{"compound": "a 6-atom Fe cluster on TiN(111), with a full layer of O in the places of the next N", "system": "lowest heaped or upright form", "method": "r2SCAN+rVV10", "remark": "an idealized termination", "minimum Fe–Fe distance within the cluster [Å]": 2.32, "minimum distance to surface O atoms [Å]": 1.94, "net atomic charge summed over the cluster, Bader method [e]": 2.38, "ms of the cluster (Hirshfeld, net) [Bohr magnetons]": 20.3, "cluster–support adhesion energy, E_adh (gas-phase cluster fixed in the adsorbed geometry as reference, positive for binding) [eV]": 7.23}
{"compound": "Fe5 cluster on Ti(0001)", "system": "lowest flat-lying form", "method": "DFT (PBEsol)", "remark": "includes a change of the slab's own moment; the program warned about an electronic state; the slab's magnetism may be an artefact; its magnetic state differs between methods", "minimum Fe–Fe distance within the cluster [Å]": 2.35, "minimum distance to surface Ti atoms [Å]": 2.24, "ms of the cluster (Hirshfeld, net) [Bohr magnetons]": 8.5, "cluster–support adhesion energy, E_adh (gas-phase cluster fixed in the adsorbed geometry as reference, positive for binding) [eV]": 16.15}
{"compound": "a 4-atom Fe cluster on bare β-Si3N4(0001)", "system": "lowest heaped or upright form", "method": "r2SCAN+rVV10", "remark": "an atom lies within the surface; the surface is metastable, as it has a lower form", "minimum Fe–Fe distance within the cluster [Å]": 2.44, "minimum distance to surface N atoms [Å]": 1.95, "net atomic charge summed over the cluster, Bader method [e]": 2.27, "ms of the cluster (Hirshfeld, net) [Bohr magnetons]": 13.4, "cluster–support adhesion energy, E_adh (gas-phase cluster fixed in the adsorbed geometry as reference, positive for binding) [eV]": 11.18}
{"compound": "Fe_3 on Ru(0001) with every fcc hollow filled by H", "system": "lowest form found, including any reaction with the surface", "method": "r2SCAN+rVV10", "remark": "it reacts with the surface, and a lower structure may well be missing", "minimum Fe–Fe distance within the cluster [Å]": 2.31, "minimum distance to surface H atoms [Å]": 1.69, "net atomic charge summed over the cluster, Bader method [e]": 1.86, "ms of the cluster (Hirshfeld, net) [Bohr magnetons]": 9.1, "cluster–support adhesion energy, E_adh (gas-phase cluster fixed in the adsorbed geometry as reference, positive for binding) [eV]": 7.96}